First-principles data

Task: estimate the WC result for a neutral bismuth-site vacancy in a sheet of BiSbSe3 (simulation box of 35 atoms) (remark: doubtful).
Answer: work function 5.63 eV

Task: estimate the DFT-LDA result for rhombohedral ScCuAsCl in R3m.
Answer: volume 21.3 Å³ per atom

Task: estimate the DFT (PBEsol) result for pyrite-type Bi2Pt in Pa-3.
Answer: density of states within about 0.4 eV of the Fermi level 0.365 states/eV per atom

Q: What does HSE06@PBE give for triclinic NaO3Cl in P-1?
A: The theoretical widest gap near the Fermi level is 6.764 eV and the theoretical gap between filled and empty levels is 6.764 eV.